monoclinic Pt2SSe3 [P2_1/m, no. 11]; PBE+D3(BJ); shortest distance from Pt to its first shell of neighbours: 2.409 Å; longest distance from Pt to its first shell of neighbours: 2.531 Å